We ran r2SCAN+rVV10 on Ca and Zr co-doped wurtzite GaN (16.7% and 16.7% of cation sites, respectively) (film orientation (0001), +2% biaxial strain, single quasi-random Ga32Ca8Zr8N48 supercell, mono-domain) (remark: this method missed its lab check) and found that its piezoelectric constant d33,f of a clamped film (along its normal) is 10.47 pm/V.
We ran LDA on HfO2 (polar orthorhombic, No. 29) doped with Sc and V on 6.25% and 6.25% of the cation sites respectively (fully relaxed, one Hf28Sc2V2O64 special quasirandom structure (SQS), single-domain, x_1 along the long axis and x_3 along P, with P referenced to fluorite) (remark: not checked against measurements) and found that its piezoelectric constant d33,f of a clamped film (along c) is -4.71 pm/V.
We ran HSE06 on polar orthorhombic (Pca21) Hf0.25Zr0.75O2 with Si on 6.25% of the cation sites (stress-free, one quasi-random Zr23Hf7Si2O64 cell, single domain, axis 1 the long one and 3 along the polarization as counted from fluorite) (remark: not checked against measurements; the polar phase is strongly distorted; a more distorted form of the stress-free polar phase is lower) and found that its piezoelectric constant d33,f of a clamped film (along c) is -6.25 pm/V.
When Hf0.5Zr0.5O2 (polar orthorhombic, No. 29) doped with La and V on 9.38% and 9.38% of the cation sites respectively (fully relaxed, one Hf13Zr13La3V3O64 special quasirandom structure (SQS), single-domain, x_1 along the long axis and x_3 along P, with P referenced to fluorite) is calculated with r2SCAN (remark: not checked against measurements; the polar phase is strongly distorted; functionals disagree widely), the piezoelectric constant d33,f of a clamped film (along c) is -27.80 pm/V.
When polar orthorhombic (Pca21) HfO2 with Mg on 6.25% of the cation sites and compensating vacancies on 3.12% of the O sites (single-domain (111) epitaxial film at -2% in-plane biaxial strain, single Hf30Mg2O62 SQS, 1 ∥ long axis, 3 ∥ polarization defined relative to the fluorite phase) is calculated with r2SCAN+rVV10 (remark: not checked against measurements), the piezoelectric constant d33,f of a clamped film (along its normal) is -2.71 pm/V.
We ran HSE06 on wurtzite GaN doped with 4.17% Cr on the cation sites (σ = 0, monodomain, single SQS configuration, Ga46Cr2N48) (remark: the same calculation in r2SCAN+rVV10 missed its lab check) and found that its piezoelectric constant d33,f of a clamped film (along c) is 2.20 pm/V.